Simulation summary

r2SCAN run on orthorhombic SiS2 (Ibam) finished: electronic permittivity by r2SCAN = 3.57
r2SCAN run on Ag5Ga5Te6S4 (C222) finished: electronic permittivity by r2SCAN = 8.69
r2SCAN run on Cs2PtF6 (P-3m1) finished: electronic permittivity by r2SCAN = 2.45
r2SCAN run on HgZnO2 (R-3m) finished: electronic permittivity by r2SCAN = 6.24